{"compound": "Co2BaSi2", "space_group": "I4/mmm", "system": "Si-site Ga (Ga_Si), 1/10 substitution", "method": "r²SCAN", "lattice parameter along the a axis [angstrom]": 3.929, "cell length c [angstrom]": 12.17, "average distance from the impurity site to the 4 nearest atoms [angstrom]": 2.336, "per-atom volume change ΔV/V_0 [%]": 0.516}
{"compound": "GaIn6As7", "space_group": "R3m", "system": "As-site Ge (Ge_As) (site 4 of 7), 14.3% Ge doping", "method": "r²SCAN", "lattice parameter along the a axis [angstrom]": 4.288, "cell length c [angstrom]": 73.20, "per-atom volume change ΔV/V_0 [%]": 0.189}
{"compound": "Ga3In12SiN14", "space_group": "I-4", "method": "r²SCAN", "lattice parameter along the a axis [angstrom]": 7.862, "cell length c [angstrom]": 14.81}
{"compound": "Lu2O3", "space_group": "R-3c", "method": "HSE06", "lattice parameter along the a axis [angstrom]": 5.648, "cell length c [angstrom]": 14.90}
{"compound": "CV2", "space_group": "P-3m1", "system": "vanadium-site Zr (Zr_V), 1/18 substitution", "method": "r²SCAN", "lattice parameter along the a axis [angstrom]": 2.903, "cell length c [angstrom]": 4.561, "average distance from the impurity site to the 3 nearest atoms [angstrom]": 2.189, "per-atom volume change ΔV/V_0 [%]": 3.199}
{"compound": "MgTi2Sn", "space_group": "P4/mmm", "system": "In substituting for Mg, 1 in 8", "method": "r²SCAN", "lattice parameter along the a axis [angstrom]": 4.169, "cell length c [angstrom]": 4.303, "average distance from the impurity site to the 12 nearest atoms [angstrom]": 2.985, "per-atom volume change ΔV/V_0 [%]": 0.265}
{"compound": "SnCdPb6S8", "space_group": "P2/m", "method": "r²SCAN", "lattice parameter along the a axis [angstrom]": 7.237, "cell length b [angstrom]": 4.168, "cell length c [angstrom]": 13.80}
{"compound": "WAl12", "space_group": "Im-3", "system": "Si substituting for Al, 1 in 24", "method": "r²SCAN", "lattice parameter along the a axis [angstrom]": 7.525, "average distance from the impurity site to the 11 nearest atoms [angstrom]": 2.793, "per-atom volume change ΔV/V_0 [%]": -0.570}
{"compound": "W5NbTa2", "space_group": "I4/mmm", "method": "r²SCAN", "lattice parameter along the a axis [angstrom]": 4.539, "cell length c [angstrom]": 12.85, "ρ [g cm⁻³]": 17.24, "average nearest-neighbour interatomic distance [angstrom]": 2.774, "smallest interatomic separation [angstrom]": 2.768}
{"compound": "TiNi3Y2Ge4", "space_group": "P-4m2", "method": "r²SCAN", "lattice parameter along the a axis [angstrom]": 4.016, "cell length c [angstrom]": 10.30}
{"compound": "NiAs-type SnCu", "space_group": "P63/mmc", "system": "Sc substituting for Sn, 1 in 16", "method": "r²SCAN", "lattice parameter along the a axis [angstrom]": 4.141, "cell length c [angstrom]": 5.003, "average distance from the impurity site to the 6 nearest atoms [angstrom]": 2.759, "per-atom volume change ΔV/V_0 [%]": -0.316}
{"compound": "LaAuN", "space_group": "P4/nmm", "method": "r²SCAN", "lattice parameter along the a axis [angstrom]": 3.672, "cell length c [angstrom]": 8.164}
{"compound": "Cd2Pb4S3Se3", "space_group": "C2/m", "method": "PBEsol", "lattice parameter along the a axis [angstrom]": 7.205, "cell length b [angstrom]": 12.36, "cell length c [angstrom]": 7.208}
{"compound": "MnFr2Cl4", "space_group": "I4/mmm", "method": "PBEsol", "lattice parameter along the a axis [angstrom]": 5.098, "cell length c [angstrom]": 16.94}
{"compound": "K2Na3AuO4", "space_group": "#12", "system": "rubidium dopant on a potassium site, on 1 of 6 sublattice sites", "method": "r²SCAN", "lattice parameter along the a axis [angstrom]": 5.763, "cell length b [angstrom]": 10.57, "cell length c [angstrom]": 5.947, "average distance from the impurity site to the 4 nearest atoms [angstrom]": 2.743, "per-atom volume change ΔV/V_0 [%]": 0.819}
{"compound": "Al2Ga5As5Sb2", "space_group": "P1", "system": "Ga-site Sn (Sn_Ga) (site 1 of 5), 1/10 substitution", "method": "r²SCAN", "lattice parameter along the a axis [angstrom]": 4.156, "cell length b [angstrom]": 9.246, "cell length c [angstrom]": 10.15, "average distance from the impurity site to the 4 nearest atoms [angstrom]": 2.673, "per-atom volume change ΔV/V_0 [%]": 2.840}
{"compound": "Ag3SO4F", "space_group": "P-43m", "system": "Ag-site Na (Na_Ag), 1/12 substitution", "method": "r²SCAN", "lattice parameter along the a axis [angstrom]": 4.983, "average distance from the impurity site to the 6 nearest atoms [angstrom]": 2.393, "per-atom volume change ΔV/V_0 [%]": -0.707}
{"compound": "ZnCd4S5", "space_group": "I-4", "method": "HSE06", "lattice parameter along the a axis [angstrom]": 9.155, "cell length c [angstrom]": 5.799, "ρ [g cm⁻³]": 4.614, "average nearest-neighbour interatomic distance [angstrom]": 2.452, "S–neighbour distance averaged over the 4 closest atoms [angstrom]": 2.511}
{"compound": "AlCuCa", "space_group": "I4/mmm", "method": "r²SCAN", "lattice parameter along the a axis [angstrom]": 4.344, "cell length c [angstrom]": 13.74}
{"compound": "La4N2O3", "space_group": "C2/m", "method": "HSE06", "lattice parameter along the a axis [angstrom]": 12.18, "cell length b [angstrom]": 3.683, "cell length c [angstrom]": 9.371, "ρ [g cm⁻³]": 6.069, "average nearest-neighbour interatomic distance [angstrom]": 2.396, "lattice parameter β (conventional cell) [deg]": 124.7}
{"compound": "SnTiSe4", "space_group": "P2/c", "system": "Se-site Te (Te_Se) (next to 2 Sn and 1 Ti), 6.25% Te doping", "method": "r2SCAN+D3(BJ)", "lattice parameter along the a axis [angstrom]": 6.175, "cell length b [angstrom]": 7.544, "cell length c [angstrom]": 6.415, "average distance from the impurity site to the 3 nearest atoms [angstrom]": 2.872, "per-atom volume change ΔV/V_0 [%]": 1.732}
{"compound": "CoTeBr", "space_group": "C2/m", "method": "r2SCAN+rVV10", "lattice parameter along the a axis [angstrom]": 13.38, "cell length b [angstrom]": 3.591, "cell length c [angstrom]": 6.446, "ρ [g cm⁻³]": 6.361, "average nearest-neighbour interatomic distance [angstrom]": 2.497, "lattice parameter β (conventional cell) [deg]": 116.1}
{"compound": "WNiO4", "space_group": "P2/c", "system": "W-site Ga (Ga_W), 1/4 substitution", "method": "r²SCAN", "remark": "not the ground state", "lattice parameter along the a axis [angstrom]": 4.472, "cell length b [angstrom]": 5.544, "cell length c [angstrom]": 4.890, "average distance from the impurity site to the 6 nearest atoms [angstrom]": 2.032, "per-atom volume change ΔV/V_0 [%]": -4.704}
{"compound": "GaRh2BaAs", "space_group": "I4mm", "system": "As-site Bi (Bi_As), 1/5 substitution", "method": "r²SCAN", "lattice parameter along the a axis [angstrom]": 4.249, "cell length c [angstrom]": 12.08, "average distance from the impurity site to the 4 nearest atoms [angstrom]": 2.659, "per-atom volume change ΔV/V_0 [%]": 2.092}